Calculated properties

r2SCAN predicts that As2MgPd6 in C2/m has an occupation n_4d per Pd atom of 9.3, an occupied Pd 4d band centre relative to EF of -2.87 eV, an occupation n_4s per As atom of 1.7, an occupied As 4s band centre relative to EF of -11.58 eV, an occupation n_4p per As atom of 3.5 and an occupied As 4p band centre relative to EF of -4.75 eV.
In the lab, Ba2DyNbO6 (Fm-3m) shows a density of 6.89 g/cm³. r2SCAN predicts that double perovskite Ba2DyNbO6 has a shear elastic modulus of 86.6 GPa, a Young's modulus of 218 GPa, a Poisson ratio of 0.26, a ρ of 6.86 g/cc, a K of 151 GPa and a Ranganathan–Ostoja-Starzewski anisotropy index of 0.27.
r2SCAN gives Ga3Mg3Ni in C2/m an imaginary part of the dielectric constant due to interband transitions at 3 eV of 18 and an imaginary part of the dielectric constant due to interband transitions at 5 eV of 4.4.
r2SCAN+rVV10 predicts that AuCaSb in R3m has a Ca 3d projected DOS at the Fermi level (states/eV per Ca atom) of 0.17, an Au 5d projected DOS at the Fermi level (states/eV per Au atom) of 0.032, a Sb 5s projected DOS at the Fermi level (states/eV per Sb atom) of 0.007 and a Sb 5p projected DOS at the Fermi level (states/eV per Sb atom) of 0.15.
r2SCAN predicts that Ag3SiY2 in Fmmm has a minimum silver–silicon bond distance d_min of 2.52 Å and a minimum yttrium–silver bond distance d_min of 3.14 Å.
r2SCAN predicts that AuNSc4Sn in Cmcm has an average Bader charge of Sc of 1.59 e, an average Bader charge of Au of -2.34 e, an average Bader charge of Sn of -2.04 e and an average Bader charge of N of -1.97 e.
r2SCAN+rVV10 gives Ag2GaSe3 in Cc an occupation n_4d per Ag atom of 9.7, an occupied Ag 4d band centre relative to EF of -3.64 eV, an occupation n_4s per Ga atom of 1.0, an occupied Ga 4s band centre relative to EF of -7.49 eV, an occupation n_4p per Ga atom of 1.7 and an occupation n_4p per Se atom of 4.6.
HSE06 predicts that HoI6RbSn in P312 (remark: 4f levels left out) has a computed Eg (direct) of 3.55 eV, a computed band gap with SOC of 3.29 eV and a computed minimum direct band gap with spin-orbit coupling of 3.29 eV.
r2SCAN predicts that Pb4Tl3 in I4/mmm has a ρλ along the worst axis of 17.0 ×10⁻¹⁶ Ω m².
r2SCAN predicts that Ba2EuO6Pa in P21/c has a hole effective mass at 10° from the a axis of 2.9 m_e, a b-axis hole mass mh,b of 3.4 m_e and a hole effective mass at 10 degrees from the direction perpendicular to the ab plane of 4.1 m_e.
r2SCAN gives Nb3Pt2Rh3 in Pmmm an absorption cross section per particle volume (C_abs/V) for a small sphere immersed in water, 400 to 700 nm of 8.9 μm²/μm³ and an absorption cross section per particle volume (C_abs/V) for a small sphere immersed in water, 700 to 1350 nm of 2.8 μm²/μm³.
r2SCAN predicts that Ir3O8Ru in Immm has a magnetic moment per atom of 0.0 μB per atom.
r2SCAN predicts that AlPtY2 in P21/m has an Y 4d projected DOS at the Fermi level (states/eV per Y atom) of 0.67, a Pt 5d projected DOS at the Fermi level (states/eV per Pt atom) of 0.17 and an Al 3p projected DOS at the Fermi level (states/eV per Al atom) of 0.78.
r2SCAN predicts that Y2RhIr in Fm-3m has an Y 4d projected DOS at the Fermi level (states/eV per Y atom) of 0.18, a Rh 4d projected DOS at the Fermi level (states/eV per Rh atom) of 0.54 and an Ir 5d projected DOS at the Fermi level (states/eV per Ir atom) of 0.28.
r2SCAN gives AcAsO in Cmcm a L* of 48, an a* value of 22, a b* of -11 and a CIELAB chroma of 25.
r2SCAN gives Cu3La2Zn2 in Cmcm an intensity reflection coefficient at 450 nm of 54 %, an intensity reflection coefficient at 550 nm of 60 %, an intensity reflection coefficient at 633 nm of 63 % and an intensity reflection coefficient at 650 nm of 64 %.
r2SCAN predicts that GaInLaSn in Pmmm has an intensity reflection coefficient at 450 nm of 65 %, an intensity reflection coefficient at 550 nm of 72 %, an intensity reflection coefficient at 633 nm of 74 % and an intensity reflection coefficient at 650 nm of 73 %.
r2SCAN predicts that La2PdAu3Ge4 in P-4m2 has an imaginary part of the dielectric constant due to interband transitions at 3 eV of 12 and an imaginary part of the dielectric constant due to interband transitions at 5 eV of 7.7.
r2SCAN gives GeMg6Sn2 in P-3m1 a computed minimum direct band gap with spin-orbit coupling of 0.47 eV.
r2SCAN gives CaCuIn2 in Cmcm an unscreened Drude plasma energy of 4.55 eV, a lowest bare plasma energy over all polarisations of 4.22 eV, a lowest-energy plasmon of 11.82 eV, a plasmonic quality factor −ε1/ε2 at 633 nm of 0.01, a solar absorptance αs (opaque) of 39 % and a daylight transmittance of a 10 nm film of 19 %.
r2SCAN+rVV10 gives BiLa4Sb3 in I4/mmm a computed VBM–CBM gap of 0.0 eV.
r2SCAN gives CaLaNO in P4/mmm an average Bader charge of Ca of 1.51 e, an average Bader charge of La of 1.86 e, an average Bader charge of O of -1.50 e and an average Bader charge of N of -1.87 e.
r2SCAN gives AlLaO3 in P-1 an occupation n_5d per La atom of 1.1, a centroid of the occupied La 5d PDOS (E_VBM = 0) of -1.90 eV, an occupation n_4f per La atom of 0.2, a centroid of the occupied La 4f PDOS (E_VBM = 0) of -1.01 eV, an occupation n_3p per Al atom of 0.7 and a centroid of the occupied Al 3p PDOS (E_VBM = 0) of -2.50 eV.
r2SCAN gives Cu3NiSb4Sr2 in P-4m2 a L* of 69, an a* value of -3, a b* of -6 and a CIELAB chroma of 7.
r2SCAN predicts that CoGaLa2 in P21/m has an occupation n_5d per La atom of 2.3, an occupied La 5d band centre relative to EF of -1.57 eV, an occupation n_4f per La atom of 0.2, an occupied La 4f band centre relative to EF of -1.19 eV, an occupation n_3d per Co atom of 7.8 and an occupied Co 3d band centre relative to EF of -2.00 eV.
r2SCAN gives Rb2ThMo3O12 in C2/c an elastic modulus c46 of -2.0 GPa.
r2SCAN+rVV10 predicts that Rb3S6SmTb2 in C2/m has an E(VB) − E(VB−1) of 0.00 eV.
r2SCAN gives BaFe2H6 in P6/mmm an intraband plasma frequency of 1.34 eV, a square root of the mean-square Fermi velocity of 2.29 ×10⁵ m/s, a resistivity–mean free path product (ρλ) of 73.4 ×10⁻¹⁶ Ω m², a minimum plasma frequency of 0.44 eV, an ωp,max of 1.61 eV and a resistivity × MFP along the best axis of 51.5 ×10⁻¹⁶ Ω m².
r2SCAN gives InRhSn2 in Cmcm an imaginary part of the dielectric constant due to interband transitions at 0.5 eV of 38, an imaginary part of the dielectric constant due to interband transitions at 0.75 eV of 37, an imaginary part of the dielectric constant due to interband transitions at 1 eV of 39, an imaginary part of the dielectric constant due to interband transitions at 1.25 eV of 43, an imaginary part of the dielectric constant due to interband transitions at 1.5 eV of 35 and an imaginary part of the dielectric constant due to interband transitions at 2 eV of 28.
r2SCAN predicts that Al3Ca3P in P21/m has a L* of 79, an a* value of -6, a b* of 4 and a CIELAB chroma of 7.
r2SCAN predicts that RhScSn in P-62m has an unscreened Drude plasma energy of 3.39 eV, a lowest bare plasma energy over all polarisations of 2.85 eV, a solar absorptance αs (opaque) of 51 %, a daylight transmittance of a 10 nm film of 20 % and an average imaginary part of the interband relative permittivity (800–2500 nm) of 13.
r2SCAN predicts that O2Si in I4/mcm has an E(VB) − E(VB−1) of 0.00 eV.